Computed values

1. [Ge(C6H5O3)(OH)4]- (solvent: water), octahedral, singlet, ligand bound by 1 carbonyl O and 1 phenolic O; ligand, in any protonation state: maltolate: B3LYP-D4/C-PCM with no outer waters Ge–O(phenolic) bond length 1.993 Å, Ge–O bond length to the ligand's carbonyl group 2.136 Å, shortest bond distance r(Ge–OH) 1.855 Å, largest Ge–O(hydroxido) bond distance 1.886 Å